DFT results

| compound | case | theory | remark | result |
|---|---|---|---|---|
| thermal Ir ALD on Ir(211) using CpIr(CO)2 followed by N<sub>2</sub>H<sub>4</sub> | doses: 10 Pa for 2 s then 100 Pa for 10 s, with 5 s purges | a mean-field microkinetic model on optB88-vdW//rev-vdW-DF2 (worse than guessing on published processes) | this model missed its lab check; every site acts as a step edge in the model; the precursor already loosens a ligand as it lands; the model has no sink for the precursor's carbon, so any that stays limits growth; self-limited growth, with solid C favoured | net Ir growth per cycle (100 °C) 0.92 atoms/nm²; net Ir growth per cycle (200 °C) 0.79 atoms/nm²; net Ir growth per cycle (300 °C) 2.8 atoms/nm² |
| Ir(CH<sub>2</sub>CHCH<sub>2</sub>)(CO)<sub>3</sub>–purge–SiH<sub>4</sub>–purge sequence for thermal ALD of IrSi on the Si-terminated IrSi(011) substrate (lattice constants b < a < c) | doses: 10 Pa for 2 s then 100 Pa for 10 s, with 5 s purges | a mean-field microkinetic model on optB88-vdW//rev-vdW-DF2 (worse than guessing on published processes) | this model missed its lab check; growth from the precursor alone may be false; the model has no sink for the precursor's carbon, so any that stays limits growth; no growth of IrSi, with solid SiC favoured; that may be false, as this functional puts deposition too far uphill; not yet steady | net Ir growth per cycle (100 °C) 0.00 atoms/nm²; net Si growth per cycle (100 °C) 0.00 atoms/nm² |